Formula, Space group, Method, Remark, Result
L21 Co2NbAl, -, r2SCAN, -, density 7.55 g/cm³; energy above competing phases -123 meV/atom; cohesive energy 5.33 eV/atom; states at Fermi level 0.20 per eV per atom
Ni(BF4)F, Pnma, r2SCAN+U+rVV10, -, magnetic moment 0.00 μB per atom
(001) Ta4S surface, P4/nmm, optB88-vdW, -, surface energy 0.31 J/m²
(10-1) RuIrSiP surface, P21/c, r2SCAN, perhaps lowered by a distortion, surface energy 1.59 J/m²
AuSbF6, P-1, r2SCAN+rVV10, -, bulk modulus 23 GPa
K8Sr9Sn7HCl38F, P1, r2SCAN+rVV10, -, formation energy -2.20 eV per atom
(110) Ca2Al6O11 surface, P42/mnm, r2SCAN, may be polar, surface energy 1.73 J/m²
(0001) Ga2SeS surface, R3m, r2SCAN+rVV10, -, surface energy 0.13 J/m²